{"formula": "(100)-oriented B2 MnZn surface", "sg": "Pm-3m", "xc": "RPBE", "OH adsorption energy using the revised PBE functional of Hammer, Hansen and Nørskov [eV]": -1.22, "DFT-RPBE adsorption energy E_ads of Cl [eV]": -1.99, "RPBE ΔΔE_ads (Cl − OH) [eV]": -0.77}
{"formula": "KLaTi2O6", "sg": "Cmcm", "xc": "DFT (r2SCAN)", "calculated density [g cm⁻³]": 4.79, "E_compound − E_competing phases [meV/atom]": 44, "cohesive energy [eV/atom]": 6.43}
{"formula": "KPt₂Ga₂", "sg": "P-3m1", "xc": "DFT (r2SCAN)", "calculated density [g cm⁻³]": 7.91, "E_compound − E_competing phases [meV/atom]": 181, "cohesive energy [eV/atom]": 4.01, "density of states at the Fermi level [per eV per atom]": 0.29}
{"formula": "HgCd₂Cl₆", "sg": "P-1", "xc": "r2SCAN+D4, averaged at 300 K", "average hole effective mass [mₑ]": 3.12}
{"formula": "H3C–Si(O)–O–Si–Cl dimers at +1% strain", "xc": "VASP (PBE, initial state)", "right-atom Si 2p core level shift [eV]": 1.10}
{"formula": "Ce₃ThN₄", "sg": "Pm-3m", "xc": "DFT (r2SCAN)", "cell volume per atom [Å³/atom]": 16.7}
{"formula": "NV⁻ center in 3C-SiC with 1.1% ¹³C and 3.7% ²⁹Si", "xc": "Our DFT code (PBE, 216 sites) and PyCCE", "nuclear spin memories per defect": 0.568, "free-induction decay time T2* [µs]": 0.725, "Hahn-echo coherence time T2 [ms]": 1.60}
{"formula": "Mg₂Zr₅N₈", "sg": "Immm", "xc": "DFT (r2SCAN)", "cell volume per atom [Å³/atom]": 14.0}
{"formula": "LaOI", "sg": "P4/nmm", "xc": "HSE06+D3", "formation enthalpy [eV/atom]": -3.02}
{"formula": "Pt/Os/Ru(0001) at −2% strain, 220 °C", "xc": "Our DFT code (PBE)", "εd [eV]": -2.94, "minimum site-exchange energy with the second layer [eV]": 0.44, "energy of adsorption of CO on the surface [eV]": -1.46, "atop M–CO stretch frequency [cm-1]": 520, "atop CO C-O stretch [cm-1]": 2074}
{"formula": "(100)-oriented ThTeI₂ surface", "sg": "C2/m", "xc": "r2SCAN+rVV10", "ionization potential (semilocal DFT) [eV]": 5.39, "EA (semi-local DFT) [eV]": 4.14}
{"formula": "PbZnVO4(OH)", "sg": "Pnma", "xc": "DFT (r2SCAN)", "formation enthalpy [eV/atom]": -1.92}